{"formula": "SrF2", "sg": "Pnma", "case": "(010) surface, 7.5 Å film", "xc": "DFT (PBE)", "ionization energy [eV]": 7.25, "experimental value": "SrF2 (Fm-3m): ionisation energy = 10.96 eV (printed as work function, counted from valence band top)"}
{"formula": "HfIrSi2", "sg": "Pmn21", "xc": "DFT (PBEsol)", "average DOS within approximately ±0.2 eV of the Fermi level [states/eV per atom]": 0.401}
{"formula": "ordered Sn0.25Si0.25Ge0.5", "sg": "P3m1", "case": "Bi replacing Sn (Bi_{Sn}), 1 in 9", "xc": "DFT (PBEsol)", "energy of substitution [eV]": 0.88}
{"formula": "Sn3SSe5", "sg": "R3", "xc": "DFT (LDA)", "conduction-band effective mass [m0]": 0.27}
{"formula": "ZrN", "sg": "P63/mmc", "case": "(10-10) surface, 8.3 Å film", "xc": "DFT (PBE)", "average DOS within approximately ±0.2 eV of the Fermi level [states/eV per atom]": 0.388}
{"formula": "Hf2Nb2CN3", "sg": "Pm", "case": "Bi replacing Nb (Bi_{Nb}) (next to 2 C and 4 N), 1 in 8", "xc": "AM05", "remark": "doubtful: it includes the strain energy of another functional's geometry", "energy of substitution [eV]": 6.80}
{"formula": "ordered InTe0.5Se0.5", "sg": "R3m", "case": "freestanding sheet, 1 layer", "xc": "r2SCAN+rVV10", "remark": "doubtful", "electron affinity (EA) [eV]": 4.38}
{"formula": "RuAl2", "sg": "I4/mmm", "case": "(110) surface, 17.8 Å film", "xc": "DFT (PBE)", "surface energy [J/m²]": 1.71}
{"formula": "L12 Fe3Ni", "sg": "Pm-3m", "xc": "DFT (r2SCAN)", "average DOS within approximately ±0.4 eV of the Fermi level [states/eV per atom]": 0.913, "electron spin polarization in an energy window around EF [%]": -72.31, "maximum local spin moment [Bohr magnetons]": 2.882}
{"formula": "Mo4O2Se3Te3", "sg": "Pm", "xc": "rev-vdW-DF2", "E_f [eV/atom]": -0.65}
{"formula": "lanthanum metal (La)", "case": "slab model of the (0001) surface, about 9 Å thick", "xc": "WC", "average DOS within approximately ±0.2 eV of the Fermi level [states/eV per atom]": 1.834}
{"formula": "K2WBr3Cl3", "sg": "Fmm2", "xc": "DFT (r2SCAN)", "remark": "doubtful: it includes the strain energy of another functional's geometry", "mixing energy relative to K2WCl6 and K2WBr6 in the Fm-3m structure [meV atom⁻¹]": 4.376}